Simulation summary

Within r2SCAN+rVV10, a single Ir adatom on Al(111) (including any reaction with the surface) (remark: this method missed its lab check; it reacts with the surface, and a lower structure may well be missing) is found to have an E$_b$ = E$_{slab}$ + E$_{atom}$ − E$_{slab}$+atom of 8.54 eV.
The carbon-antimony pair ($\mathrm{C_{Ge}}$–$\mathrm{Sb_{Ge}}$) in diamond-cubic germanium (space group Fd$\bar{3}$m) (at the measured lattice, charge +1, C3v symmetry, local vibrational mode: the highest of 2, 2-fold degenerate) was studied in DFT-r2SCAN, where its harmonic isotope shift ν(¹³C) − ν(¹²C) for substitution of the defect C atom equals -19.0 cm⁻¹.
Within DFT-PBEsol, a single Co adatom at a square-microfacet (A-type) step on the Os(0001) surface (remark: the same calculation in r2SCAN+rVV10 missed its lab check on metal adatoms) is found to have a step-foot adsorption energy, E$_{ads}$ = E(slab+atom) − E(slab) − E(atom) of -6.129 eV.
Within HSE06 on r2SCAN geometries, an O atom (bonded to 2 In and 2 Zn; 3.66 Å from the defect) at interstitial H (charge +1; as a hydroxyl; nearest metals Zn at 2.3 Å, Zn at 2.4 Å, Zn at 2.8 Å, Zn at 2.8 Å and Zn at 2.8 Å) in amorphous oxide of In and Zn in the atomic ratio 1:5 (remark: such values missed their lab check; a learned potential made the glass) is found to have a ¹⁷O C_Q of -1.98 MHz.
Within r2SCAN on r2SCAN+rVV10 geometries, a C atom (bonded to H, 2 C and Hf, and to Rh of the surface) of intact adsorbed HfCp(NMe2)3 on bare Rh(111) (coverage 1.01 per nm²) (remark: partly dissociated, with a bond stretched by over 18%) is found to have a Bader effective charge of carbon in the ground state of -0.22 e, a net Bader charge of the core-ionized carbon atom, core-hole charge included of -1.09 e and a Bader electron gain ΔN of the adsorbate in response to core ionization (overestimates the transferred charge) of 0.93.
The titanium-hydrogen pair ($\mathrm{Ti_{Hf}}$–$\mathrm{H_{i}}$) in hafnon (hafnium silicate) (charge 0, spin 1/2, about C1 symmetry, nucleus: O with 1 Si at 1.62 Å, 1 Ti at 2.14 Å and 1 Hf at 2.23 Å, 2.14 Å from the atom with the most spin) was studied in DD-PBE0 on HSE06 geometries, where its ¹⁷O isotropic hyperfine coupling constant equals 3.81 MHz, its anisotropic ¹⁷O hyperfine coupling constant b (A∥ = a + 2b) equals -1.74 MHz and its spin density integrated over the atom's Voronoi cell equals 0.015 electrons.
Within r2SCAN on r2SCAN+rVV10 geometries, an F atom (bonded to Ti) of intact adsorbed TiF4 on bare (110)-oriented molybdenum surface (adsorption density 0.89 nm⁻²) is found to have a Bader effective charge of fluorine in the ground state of -0.64 e, a net Bader charge of the core-ionized fluorine atom, core-hole charge included of 0.02 e and a Bader electron gain ΔN of the adsorbate in response to core ionization (overestimates the transferred charge) of 0.69.
A surface Ta atom (bonded to 5 N, and to N of the adsorbate; 0.6 Å below the adsorbate-free surface's top heavy atom) beside intact adsorbed NH3 on distorted cubic TaN(100) without adsorbates (adsorption density 0.65 nm⁻²) was studied in r2SCAN on r2SCAN+rVV10 geometries (remark: the thin slab distorts; the surface is metastable, as it has a lower form), where its Bader effective charge of tantalum in the ground state equals 1.87 e and its net Bader charge of the core-ionized tantalum atom, core-hole charge included equals 1.37 e.